At the r²SCAN level, an O atom (bonded to 4 In; 1.92 Å from the defect) at interstitial H (charge +1; as a hydroxyl; nearest metals In at 2.6 Å, In at 2.7 Å, In at 2.8 Å, In at 2.9 Å and In at 2.9 Å) in amorphous In2O3 (remark: such values missed their lab check; a learned potential made the glass) shows a C_Q(¹⁷O) of -2.13 MHz and a η (EFG) of 0.54. At the LAK on r²SCAN geometries level, an O atom (bonded to 2 In and 1 Ga; 2.71 Å from the defect) at interstitial H (charge -1; as a hydroxyl; nearest metals Zn at 2.4 Å, In at 2.5 Å, Zn at 2.6 Å, Zn at 3.0 Å and In at 3.0 Å) in amorphous oxide with a metal composition of In:Ga:Zn = 2:1:2 (remark: such values missed their lab check; a learned potential made the glass; it may ionize in a larger cell; metals trap two of the electrons, and in HSE06 such forms are almost never as stable as charge +1; includes a lasting rearrangement of the glass) shows a C_Q(¹⁷O) of 4.89 MHz. At the LAK on r²SCAN geometries level, an O atom (bonded to 2 In and 2 Ga; to 1 In and 2 Ga without the defect; 3.95 Å from the defect) at an O vacancy (charge 0; the missing O was bonded to 2 In, 1 Ga and 1 Zn; nearest metals Zn at 1.4 Å, In at 1.8 Å, In at 2.3 Å, Ga at 2.7 Å and Ga at 3.8 Å) in amorphous In-Ga-Zn oxide (In:Ga:Zn = 2:3:1) (remark: such values missed their lab check; a learned potential made the glass) shows a C_Q(¹⁷O) of 3.14 MHz. At the LAK on r²SCAN geometries level, an O atom (bonded to 3 In; 1.92 Å from the defect) at two interstitial H from a split H2 (charge 0; as one H on metal and a hydroxyl; the metals nearest to either H are In at 1.9 Å, In at 2.0 Å, In at 2.5 Å, In at 2.6 Å and In at 2.7 Å) in amorphous In-Ga-Zn oxide (In:Ga:Zn = 10:1:1) (remark: such values missed their lab check; a learned potential made the glass; the sign means little, as η is near 1) shows a C_Q(¹⁷O) of -3.87 MHz. According to HSE06 on r²SCAN geometries, an O atom (bonded to 2 In and 2 Zn; 3.86 Å from the defect) at interstitial H (charge +1; as a hydroxyl; nearest metals Zn at 2.4 Å, In at 2.6 Å, In at 2.8 Å, In at 2.9 Å and In at 3.0 Å) in amorphous indium-zinc oxide (2:1 In:Zn) (remark: such values missed their lab check; a learned potential made the glass; the structure isn't a minimum in HSE06; the sign means little, as η is near 1) has a C_Q(¹⁷O) of 2.49 MHz. At the r²SCAN with semicore states level, an O atom (bonded to 1 In, 1 Ga and 2 Zn at 1.89 to 2.23 Å) in amorphous oxide with a metal composition of In:Ga:Zn = 1:1:2 (defect-free, quenched sample 8) (remark: such values missed their lab check; a learned potential made the glass) shows a C_Q(¹⁷O) of -1.70 MHz. According to r²SCAN, an O atom (bonded to 3 Zn; 3.10 Å from the defect) at an O vacancy (charge 0; the missing O was bonded to 1 Ga and 3 Zn; nearest metals Ga at 1.6 Å, Zn at 1.7 Å, Zn at 1.8 Å, Zn at 2.7 Å and Zn at 3.0 Å) in amorphous oxide with a metal composition of In:Ga:Zn = 1:3:6 (remark: such values missed their lab check; a learned potential made the glass) has a C_Q(¹⁷O) of 5.27 MHz and a η (EFG) of 0.26. At the r²SCAN level, an O atom (bonded to 4 Zn; 3.13 Å from the defect) at an O vacancy (charge +2; the missing O was bonded to 1 Ga and 3 Zn; nearest metals Zn at 2.3 Å, Zn at 2.4 Å, Zn at 2.5 Å, Ga at 3.1 Å and Zn at 3.4 Å) in amorphous gallium-zinc oxide (1:5 Ga:Zn) (remark: such values missed their lab check; a learned potential made the glass; includes a lasting rearrangement of the glass; the sign means little, as η is near 1) shows a C_Q(¹⁷O) of 1.43 MHz and a η (EFG) of 0.95. At the r²SCAN level, an O atom (bonded to 1 In, 1 Ga and 1 Zn; 3.41 Å from the defect) at an O vacancy (charge 0; the missing O was bonded to 2 In and 1 Ga; nearest metals Ga at 1.6 Å, In at 1.8 Å, In at 2.5 Å, In at 3.3 Å and In at 3.5 Å) in amorphous oxide with a metal composition of In:Ga:Zn = 4:1:1 (remark: such values missed their lab check; a learned potential made the glass) shows a C_Q(¹⁷O) of 4.92 MHz and a η (EFG) of 0.37. According to r²SCAN, an O atom (bonded to 4 Zn; 2.84 Å from the defect) at an O vacancy holding one H (charge +1; as H on metal; the missing O was bonded to 2 In and 1 Zn; nearest metals Zn at 2.0 Å, In at 2.1 Å, In at 2.5 Å, Zn at 2.8 Å and Zn at 3.2 Å) in amorphous indium-zinc oxide (1:5 In:Zn) (remark: such values missed their lab check; a learned potential made the glass) has a C_Q(¹⁷O) of -1.99 MHz and a η (EFG) of 0.25. At the LAK on r²SCAN geometries level, an O atom (bonded to 3 Ga at 1.87 to 2.05 Å) in amorphous In-Ga oxide (In:Ga = 1:5) (defect-free, quenched sample 8) (remark: such values missed their lab check; a learned potential made the glass) shows a C_Q(¹⁷O) of 4.39 MHz. According to HSE06 on r²SCAN geometries, an O atom (bonded to 3 In and 1 Ga; 2.88 Å from the defect) at an O vacancy (charge 0; the missing O was bonded to 3 In; nearest metals In at 1.7 Å, In at 1.9 Å, In at 2.0 Å, In at 3.6 Å and Zn at 3.7 Å) in amorphous oxide with a metal composition of In:Ga:Zn = 3:1:1 (remark: such values missed their lab check; a learned potential made the glass) has a C_Q(¹⁷O) of 3.63 MHz.